First-principles data

* monoclinic HgC3NH10I3 (P21/c, #14): HSE06 calculated least direct gap 3.12 eV
* BeIn2SiN4 (I-42m), (101) surface: r2SCAN (remark: may be polar) surface energy 1.93 J/m2
* hexagonal PrRhIn (P-62m, #189): r2SCAN shear modulus 32 GPa, Young's modulus 86 GPa
* tetragonal Ti4Ni4Ge7 (I4/mmm, #139): r2SCAN energy of formation -0.52 eV/atom